Computed values

Q: What does r²SCAN+rVV10//rev-vdW-DF2 give for the decomposition of surface-bound H$_{2}$ to 2 surface-bound hydrogen atoms on Ru(10$\bar{1}$5) already carrying 14.8 H per nm² (surface cell area 1.35 nm²) (remark: the same calculation in rev-vdW-DF2 missed its lab check on clean surfaces' barriers; an adsorbed state may be short-lived; it may split as it lands; the layer has a lower arrangement that the search missed)?
A: The forward barrier E$_{a}$,fwd, referenced to the adsorbed reactant is 0.07 eV.